compound, space group, case, method, remark, result
BeAl2SiN4, I-42m, (111) surface, r2SCAN, may be polar, surface formation energy 3.3 J/m²
Gd3InO, Pm-3m, -, r2SCAN, -, elastic shear modulus 48 GPa; elastic modulus (E) 121 GPa
Mo5Te2Se6, Cmce, -, r²SCAN+D4, -, mean atomic volume 20 Å³/atom
Y3Al4, Immm, -, r2SCAN, -, bulk modulus B0 69 GPa
RbBa7Sr8O16, C2/m, -, r²SCAN0, -, enthalpy of formation -2.7 eV atom⁻¹
Ag4In4WO4(SeO4)7(20-1) surface, Cm, -, r2SCAN, -, surface formation energy 0.3 J/m²
Co3In2O8, C2/m, "double counting: following, kelvin: 600", "r²SCAN+DMFT at 600 K, paramagnetic", -, DMFT-calculated electronic gap of the paramagnet 0.0 eV; maximum single-axis long-lived local moment of the paramagnetic phase from DMFT 0.41 μB; largest single-axis instantaneous local moment from dynamical mean-field theory 1.23 μB
Sc3Sb2Te, Immm, F in an interstitial position, r2SCAN, -, binding energy of a single interstitial F atom 3.04 eV; effective volume of one added fluorine atom 9.3 Å3; change in total magnetization of the cell upon insertion of one F atom 0.00 μB
K2Cu2ThSe4, C2/m, -, r2SCAN, -, enthalpy of formation -1.3 eV atom⁻¹
ZnGaGeAs3(301) surface, P222_1, -, r2SCAN, -, surface formation energy 0.7 J/m²
Ni2Ge3O8, C2/m, -, HSE06, -, magnetic moment per atom 0.0 μ_B/atom
AgIn3As2S2, P-4m2, -, r²SCAN with spin-orbit coupling, -, VBM spin splitting (r2SCAN) 0.000 meV; VBM k-linear spin-splitting strength (r2SCAN+SOC) 0.25 eV Å; Rashba character of the spin texture around the valence band maximum in r²SCAN 0.00 %; r2SCAN spin splitting at the conduction band minimum 0.000 meV; linear spin-splitting coefficient at the conduction band minimum (r2SCAN) 0.30 eV Å
Ti6PdGaN2, Fm-3m, -, r2SCAN, the magnetic order is undecided, magnetic moment per atom 0.2 μ_B/atom
Mg2Rh3Al, Cmmm, (110) surface, r2SCAN, -, workfunction 4.0 eV
Pb5Bi2S8, Cmcm, -, r2SCAN, -, magnetic moment per atom 0.0 μ_B/atom
ordered Ta0.5Nb0.5C, R-3m, dilute Mo solute, r2SCAN, -, dissolution energy of molybdenum 0.24 eV; solution enthalpy ΔH_sol of Mo at the solid solubility limit 0.56 eV; Mo solute misfit volume ΔV -1.7 Å3
TlIn7Te4Se16, I-4, -, r2SCAN, -, ε_elec from r2SCAN 9.50
maricite-type AgMgVO4, -, -, HSE06, -, enthalpy of formation -2.1 eV atom⁻¹
lanthanum(III) tungstate (La2W3O12), C2/c, -, r2SCAN, -, self-trapped hole level depth 2.75 eV; energy gain upon hole self-trapping 0.98 eV
Li3DyPd8Sn4(101) surface, P4/mmm, -, r2SCAN, -, workfunction 4.0 eV
Gd3Al, Pm-3m, -, r2SCAN, -, enthalpy of formation -0.2 eV atom⁻¹
Cu4Hg8PdGa3S16, I-4, -, r2SCAN, -, bulk modulus B0 69 GPa
ScNi4Al, Cmmm, -, r2SCAN, -, theoretical band gap Eg 0.0 eV
LaMg4Al2(221) surface, P4_2/mnm, -, r2SCAN, -, workfunction 3.6 eV